First-principles data

Q: What does DFT (r2SCAN) give for VWFe4 (P-3m1)?
A: The volume is 12.8 Å3/atom.